We ran HSE06 on a scandium atom occupying a gallium lattice site complexed with a lithium atom occupying a gallium lattice site in wurtzite gallium mononitride (net spin 2 μB at charge 0 and 1 μB at charge -1) (remark: the spin is unsure; such energies were too low in their lab check) and found that its vertical emission energy for recombination of a conduction band electron with the defect in charge state 0 is 1.94 eV and its Franck-Condon photoionization energy for hole release from charge 0 is 1.27 eV.